HCOOH* → CHOH* + O* on Rh(211) precovered with 2.8 CH2CHCH2/nm², 1.07 nm² cell by harmonic transition-state theory on RPBE//rev-vdW-DF2 (remark: the barrier may be too high, as the path starts above the reactants' lowest state; the layer rearranges into a higher form than its reference, and a lower one may exist) => log10 of the reactive sticking coefficient at 300 °C, neglecting site blocking by the layer -21.3